CaIr₂P₂ [P3₂21], temperature: 600, carriers: electrons, doping: 19 | r²SCAN | n-type power factor anisotropy at 600 K (AMSET, best-axis peak over worst-axis value at the same doping): 1.7 | peak n-type ZT at 600 K with an assumed lattice thermal conductivity: 1.68 | deformation potential constant E_1 for electrons: 2.0 eV | high-frequency dielectric constant used as input to AMSET: 28.3
SrCu2O2 [I41/amd], temperature: 600, carriers: electrons, doping: 19 | r2SCAN+U | n-type power factor anisotropy at 600 K (AMSET, best-axis peak over worst-axis value at the same doping): 1.8 | peak n-type ZT at 600 K with an assumed lattice thermal conductivity: 0.19 | deformation potential constant E_1 for electrons: 3.0 eV | high-frequency dielectric constant used as input to AMSET: 5.1 | relative permittivity ε_r (static, AMSET input): 12.6
CaZn₂As₂ [P3̄m1], temperature: 600, carriers: electrons, doping: 19 | r²SCAN | n-type power factor anisotropy at 600 K (AMSET, best-axis peak over worst-axis value at the same doping): 5.4 | peak n-type ZT at 600 K with an assumed lattice thermal conductivity: 0.63 | deformation potential constant E_1 for electrons: 6.8 eV | high-frequency dielectric constant used as input to AMSET: 10.8 | relative permittivity ε_r (static, AMSET input): 18.9 | effective POP energy: 30 meV
MgSb2 [I4122], temperature: 600, carriers: electrons, doping: 19 | r²SCAN | n-type power factor anisotropy at 600 K (AMSET, best-axis peak over worst-axis value at the same doping): 2.1 | peak n-type ZT at 600 K with an assumed lattice thermal conductivity: 1.37 | deformation potential constant E_1 for electrons: 2.0 eV | high-frequency dielectric constant used as input to AMSET: 13.2 | relative permittivity ε_r (static, AMSET input): 17.2 | effective POP energy: 19 meV
half-Heusler YNiSb, temperature: 600, carriers: electrons, doping: 19 | r²SCAN | n-type power factor anisotropy at 600 K (AMSET, best-axis peak over worst-axis value at the same doping): 1.0 | peak n-type ZT at 600 K with an assumed lattice thermal conductivity: 2.41 | deformation potential constant E_1 for electrons: 1.0 eV | high-frequency dielectric constant used as input to AMSET: 16.6
MgTe [F-43m], temperature: 600, carriers: electrons, doping: 19 | r²SCAN | n-type power factor anisotropy at 600 K (AMSET, best-axis peak over worst-axis value at the same doping): 1.0 | peak n-type ZT at 600 K with an assumed lattice thermal conductivity: 0.40 | deformation potential constant E_1 for electrons: 3.4 eV | high-frequency dielectric constant used as input to AMSET: 5.0 | relative permittivity ε_r (static, AMSET input): 7.3 | effective POP energy: 36 meV